trigonal AgCl$_{6}$MnRh [P$\bar{3}$1c]
functional: r2SCAN+U
VB1–VB2 splitting in the spin channel of the VBM: 0.00 eV

orthorhombic CuO$_{3}$Sr$_{2}$ [Immm]
functional: r2SCAN
VB1–VB2 splitting in the spin channel of the VBM: 0.95 eV